{"compound": "GaAl₃N₃P", "space_group": "Amm2, no. 38", "system": "neutral nitrogen on the phosphorus site (N_P), 64-atom cell, from the pure elements", "method": "LDA", "remark": "doubtful: it includes the strain energy of another functional's geometry", "defect formation energy [eV]": -3.55}
{"compound": "V₃Mo₃Sn₂", "space_group": "R32, no. 155", "system": "neutral vacancy on the molybdenum sublattice (v_Mo), 32-atom cell, from the pure elements", "method": "HSE06", "remark": "doubtful: it includes the strain energy of another functional's geometry", "defect formation energy [eV]": 2.95}
{"compound": "Cs₂NaFeBr₆", "space_group": "I4/mmm, no. 139", "system": "neutral helium at an interstitial site (Heᵢ), 30-atom cell, from the pure elements", "method": "r²SCAN", "remark": "not the ground state; doubtful", "defect formation energy [eV]": 0.39}
{"compound": "In₆AlP₃As₄", "space_group": "Cm, no. 8", "system": "neutral vacancy on the indium sublattice (V_In) (site 4 of 6), 42-atom cell, from the pure elements", "method": "HSE06", "remark": "doubtful: it includes the strain energy of another functional's geometry", "defect formation energy [eV]": 1.78}